Within HSE06 ΔSCF on r2SCAN geometries, the vacancy-Cd pair (Vac_P–Cd_Ga) in GaP (charge 0, atom: P with 3 Ga at 2.33 to 2.36 Å and 1 Cd at 2.65 Å, 2.6 Å from the defect) (remark: such values missed their lab check, which had only other elements; one k-point can split like atoms by about 0.3 eV) is found to have a P 2p core-level shift relative to the perfect crystal of -0.52 eV.
Within PBEsol ΔSCF on r2SCAN geometries, the P-N pair (P_Si–N_O) in zircon-type O4SiZr (charge -2, atom: P with 1 N at 1.57 Å, 2 O at 1.63 Å and 1 Si at 2.30 Å, part of the defect) (remark: such values missed their lab check, which had only other elements) is found to have a ΔEB(P 2p) relative to P_Si (q = +1) of -3.71 eV.
Within HSE06 ΔSCF on r2SCAN geometries, the P-Mg pair (P_In–Mg_In) in InP (charge -1, atom: P with 3 In at 2.52 to 2.53 Å, 2.3 Å from the defect) (remark: such values missed their lab check, which had only other elements; one k-point can split like atoms by about 0.3 eV) is found to have a P 2p core-level shift relative to the perfect crystal of -0.86 eV.